DFT results

geikielite (magnesium metatitanate)
functional: Boltzmann equation in r²SCAN
mean lattice thermal conductivity in r2SCAN at 600 K: 5.9 W/(m K)

anatase-type zirconium dioxide (#141), temperature: 600
functional: Boltzmann equation in r²SCAN
mean lattice thermal conductivity in r2SCAN at 600 K: 6.2 W/(m K)
lattice thermal conductivity in its worst direction at 600 K by the Boltzmann equation in r2SCAN: 3.81 W/(m K)
ratio of the best direction's lattice thermal conductivity to the worst's at 600 K by the Boltzmann equation in r2SCAN: 1.94
mean width of the phonons, as a share of their frequency, at 600 K by the Boltzmann equation in r2SCAN: 4.9 %
share of the lattice thermal conductivity that is tunnelling between modes at 600 K by the Boltzmann equation in r2SCAN: 10 %